Crystal	Symmetry	Method	MLIP-predicted lowest ω_opt(Γ) (< 0 if imaginary) [1/cm]	Maximum phonon frequency at Γ from a machine-learned interatomic potential (no NAC) [1/cm]	Phonon ω_min over cell-doubling q (ML potential, < 0 if imaginary) [1/cm]	MLIP minimum phonon frequency ω_min (negative if imaginary, otherwise 0) [1/cm]	Highest phonon frequency from a machine-learned interatomic potential [1/cm]
BaRb₄As₂	Pnma, No. 62	a learned potential, harmonic, on a structure that the potential relaxed and DFT didn't	15	144	-10	-10	145
K2Tl8Se5	C2	a learned potential, harmonic, on a structure that the potential relaxed and DFT didn't	14	155	-13	-13	162